First-principles data

SnF₃ (tin fluoride) (Fm3̄m), (001) surface, film thickness 4.3 Å by HSEsol => computed band gap 4.6 eV
MgHf₄Zn₅ intermetallic (P4/mmm), (110) surface, film thickness 4.6 Å by optPBE-vdW => computed band gap 0.0 eV
LaBrI2 (P21/m) by HSEsol+SOC => computed band gap 3.1 eV
Pb3CdSnTe5 (Cm), (010) surface, 4.5 Å film by HISS => computed band gap 1.9 eV
Pd₄AuIn intermetallic (C2/m) by MVS => computed band gap 0.0 eV
Y₃RuGa₃Ge₂ (yttrium ruthenium gallium germanide) (P6̄2m) by LDA => computed band gap 0.0 eV
ZrVS₄ (zirconium vanadium sulfide) (Pc), (010) surface, film thickness 6.0 Å by r2SCAN+SOC => computed band gap 0.8 eV
CoNi₂Al₂ intermetallic, slab cut parallel to the (001) plane, slab thickness of about 7 Å, indexed in the ordered cell, Ni atoms nearest the surface replaced with Pt by BLYP => computed band gap 0.0 eV
Ga₄NPAs₂ (I4̄2m), (100) surface, film thickness 8.0 Å by HSE06 (remark: doubtful: the run may have ended in a false, metastable or unconverged electronic or spin state) => computed band gap 0.0 eV
BaAgF₆ (barium silver fluoride) (C2/m), (010) surface, film thickness 7.7 Å by r2SCAN => computed band gap 0.0 eV
TbScGe (terbium scandium germanide), slab cut parallel to the (001) plane, thickness ≈ 8 Å, Lu substituted for the outermost Tb by HSE12 => computed band gap 0.0 eV
GaInB₃Sb₅ (Cm) by LDA => computed band gap 0.0 eV